First-principles data

formula & symmetry & system & theory & formation energy [eV/atom] \\
\hline
LuMnNi4 & F-43m & - & r2SCAN meta-GGA & -0.36 \\
V2Tc3Mn & P-3m1 & - & r2SCAN meta-GGA & -0.28 \\
CsAgHgSe2 & Cmme & - & r²SCAN+rVV10 & -0.64 \\
MoMnP2 & P63/mmc & NM calculation & r2SCAN meta-GGA & -0.48 \\
CaPtO3 & Cmcm & - & HSE06 hybrid DFT & -1.62 \\
LuPt2Si2 & C2/m & - & r2SCAN meta-GGA & -1.05 \\
BaNi3FeO8 & C2/m & - & r²SCAN+U & -1.38 \\
InSbTe2 & R-3m & - & DFT (PBE) & -0.19 \\
CsLaRu2O7 & P4/mmm & - & r2SCAN meta-GGA & -1.86 \\
Li2GaAlS4 & I-4 & - & HSEsol & -1.29 \\
Sr3LaP3 & Cc & - & r2SCAN meta-GGA & -1.45 \\
olivine-type NaLuSiO4 & - & - & HSE06 hybrid DFT & -3.06 \\